Simulation summary

SnY6P2S3 in P-1, neutral H_i, 36-atom supercell; PBEsol; DOS within ~0.4 eV of EF: 0.310 states/eV per atom